Task: estimate the r2SCAN result for hydrogen bromide phase III (under biaxial strain of -2.4% in the (001) plane).
Answer: m<sub>e</sub>* 0.37 m_e

Task: estimate the HSE06 result for KHSe (P2<sub>1</sub>/m) (remark: doubtful: it relaxed to a cell whose proportions differ from the given one's by over 8%).
Answer: computed E<sub>gap</sub> 3.68 eV

Task: estimate the HSE06 result for Sn<sub>3</sub>Sb<sub>6</sub>Te<sub>11</sub>Se (Cm).
Answer: computed minimum direct energy gap 0.516 eV

Q: What does v2-sregTM give for GaCoF<sub>6</sub> (R-3) (+0.75% uniaxial deformation along [0001]) (remark: doubtful: the run may have ended in a false, metastable or unconverged electronic or spin state)?
A: The density of states N(E) averaged over approximately E<sub>F</sub> ± 0.2 eV is 0.637 states/eV per atom.

Q: What does AM05+U give for Eu<sub>2</sub>Zn<sub>7</sub>Al (P-4m2) (+2% uniaxial deformation along [110]) (remark: doubtful)?
A: The density of states N(E) averaged over approximately E<sub>F</sub> ± 0.2 eV is 0.544 states/eV per atom.

Task: estimate the rSCAN result for LaAlF<sub>6</sub> (Fm-3m) (-2% uniaxial deformation along [110]).
Answer: volume per atom 17.5 Å3/atom

Task: estimate the r²SCAN+rVV10 result for WOBr<sub>2</sub>I<sub>2</sub> (P1).
Answer: formation energy from the elements -1.05 eV per atom

Task: estimate the HSE06@PBE result for cubic lithium sulphide.
Answer: computed minimum direct energy gap 5.407 eV